DFT results

r²SCAN predicts that an In atom (bonded to 5 O; to 6 O without the defect; 3.95 Å from the defect) at an O vacancy (charge 0; the missing O was bonded to 2 In and 1 Ga; nearest metals Ga at 1.1 Å, In at 2.0 Å, In at 3.0 Å, Zn at 3.2 Å and In at 3.6 Å) in InGaZnO4 (amorphous, quench rate = 270 K/ps) (remark: such values missed their lab check, which had only other elements; a learned potential made the glass; includes a lasting rearrangement of the glass) has a nuclear quadrupole interaction constant C_Q(¹¹⁵In) of -332 MHz and a quadrupole asymmetry parameter η of 0.28.